First-principles data

| Formula | Symmetry | Case | Theory | Remark | Result |
|---|---|---|---|---|---|
| Pt2Ni3Al5(110) surface | #123 | film thickness 6.3 Å | optPBE-vdW | - | density of states within about 0.2 eV of the Fermi level 0.455 states/eV per atom |
| CaAuZn3 | - | film, in (100) orientation,, ~8 Å thick | DFT-HSE06 | doubtful | density of states within about 0.2 eV of the Fermi level 0.373 states/eV per atom |
| V4Cr3 | Cm | (010) surface, 4.3 Å film | DFT-r2SCAN | - | density of states within about 0.2 eV of the Fermi level 1.126 states/eV per atom |
| TaCu2Al | P4/mmm | (110) surface, 6.1 Å film | TM | doubtful | density of states within about 0.2 eV of the Fermi level 0.646 states/eV per atom |
| TaCo3 | I4/mmm | (100) surface, 9.0 Å film | DFT-PBEsol | - | density of states within about 0.2 eV of the Fermi level 1.266 states/eV per atom; spin polarisation near the Fermi level -41.01 %; largest spin moment on one atom 1.522 μB |
| TaIrRh | #194 | - | DFT-r2SCAN | - | density of states within about 0.2 eV of the Fermi level 0.661 states/eV per atom |
| Ni5Al(10-10) surface | #189 | film thickness 11.2 Å | DFT-PBEsol | - | density of states within about 0.2 eV of the Fermi level 1.491 states/eV per atom; spin polarisation near the Fermi level -52.53 %; largest spin moment on one atom 0.353 μB |
| Hf6CoPd2(010) surface | #38 | film thickness 6.9 Å | HSEsol | - | density of states within about 0.2 eV of the Fermi level 0.814 states/eV per atom |
| InSn3 | P63/mmc | (0001) surface, 8.2 Å film | DFT-r2SCAN | doubtful | density of states within about 0.2 eV of the Fermi level 0.597 states/eV per atom |
| Sc6S5 | C2/m | (110) surface, 10.3 Å film | DFT (LDA) | - | density of states within about 0.2 eV of the Fermi level 0.727 states/eV per atom |
| MnAu8Cu2 | - | film, in (110) orientation,, film thickness ~8 Å, plane indexed on the ordered lattice, Pd replacing the outermost Au atoms | WC | - | density of states within about 0.2 eV of the Fermi level 0.288 states/eV per atom; largest spin moment on one atom 4.115 μB |
| HfZrMo(100) surface | #107 | film thickness 6.7 Å | HSEsol | - | density of states within about 0.2 eV of the Fermi level 0.928 states/eV per atom |
| D022 niobium trialuminide(100) surface | - | film thickness 5.7 Å | vdW-DF-cx | - | density of states within about 0.2 eV of the Fermi level 0.675 states/eV per atom |
| Nb8Au(101) surface | #139 | film thickness 9.5 Å | DFT-HSE06 | - | density of states within about 0.2 eV of the Fermi level 0.802 states/eV per atom |
| RhAuIn4 | #123 | - | DFT-r2SCAN | - | density of states within about 0.2 eV of the Fermi level 0.428 states/eV per atom |
| IrCoGe2(110) surface | #123 | film thickness 4.1 Å | vdW-DF2 | - | density of states within about 0.2 eV of the Fermi level 0.962 states/eV per atom; spin polarisation near the Fermi level -43.93 %; largest spin moment on one atom 0.863 μB |
| Si2Te3 (silicon telluride) | #162 | 2D sheet, N = 2 layers | rVV10 | - | density of states within about 0.2 eV of the Fermi level 0.380 states/eV per atom |
| HfCoSi(001) surface | #62 | film thickness 14.0 Å | DFT-HSE06 | - | density of states within about 0.2 eV of the Fermi level 0.517 states/eV per atom |
| ZrWMoN2 | Cc | (010) surface, 7.8 Å film | DFT-r2SCAN | - | density of states within about 0.2 eV of the Fermi level 0.469 states/eV per atom |
| MgScZr2 | #99 | - | DFT-HSE06 | - | density of states within about 0.2 eV of the Fermi level 0.839 states/eV per atom; mean Fermi velocity 2.381 10⁵ m/s |
| Ti3Ni3Ge2Si(10-10) surface | #189 | film thickness 21.3 Å | DFT-HSE06 | - | density of states within about 0.2 eV of the Fermi level 0.392 states/eV per atom |
| Co2Pt | - | film, in (001) orientation,, ~11 Å thick, outermost Co replaced by Rh | DFT (LDA) | doubtful | density of states within about 0.2 eV of the Fermi level 1.634 states/eV per atom; spin polarisation near the Fermi level -25.44 % |
| Hf3SiN(110) surface | #63 | film thickness 9.6 Å | DFT-HSE06 | - | density of states within about 0.2 eV of the Fermi level 0.416 states/eV per atom |
| Ca3Mg2In3 | Immm | (010) surface, 4.9 Å film | DFT-r2SCAN | doubtful | density of states within about 0.2 eV of the Fermi level 0.347 states/eV per atom |
| HfCu2In | - | (110) film, about 9 Å thick, with Co for the outermost Cu | DFT-HSE06 | doubtful: the result may owe much to the strain of another method's geometry | density of states within about 0.2 eV of the Fermi level 0.370 states/eV per atom; spin polarisation near the Fermi level 25.82 %; largest spin moment on one atom 1.799 μB |
| Ni2SnSb | P-6m2 | (11-20) surface, 9.8 Å film | DFT (LDA) | - | density of states within about 0.2 eV of the Fermi level 0.633 states/eV per atom |
| Mg2Pd5Al(100) surface | #55 | film thickness 13.5 Å | vdW-DF2 | - | density of states within about 0.2 eV of the Fermi level 0.320 states/eV per atom |
| CaAg2In | - | film, in (10-10) orientation,, roughly 8 angstroms thick, using the ordered phase's crystallographic axes | DFT-HSE06 | - | density of states within about 0.2 eV of the Fermi level 0.480 states/eV per atom |
| V4SbSe8 | F-43m | (001) surface, 5.1 Å film | optPBE-vdW | - | density of states within about 0.2 eV of the Fermi level 0.509 states/eV per atom; spin polarisation near the Fermi level 82.20 %; largest spin moment on one atom 1.802 μB |
| CaLaPd4Ga2 | P-6m2 | - | r2SCAN+SOC | - | density of states within about 0.2 eV of the Fermi level 0.479 states/eV per atom |
| Au5Ag4In2(010) surface | #55 | film thickness 9.3 Å | DFT-HSE06 | doubtful | density of states within about 0.2 eV of the Fermi level 0.329 states/eV per atom |
| MgSn2As2 | - | film, in (11-20) orientation,, roughly 8 angstroms thick, using the ordered phase's crystallographic axes | BEEF-vdW | - | density of states within about 0.2 eV of the Fermi level 0.158 states/eV per atom |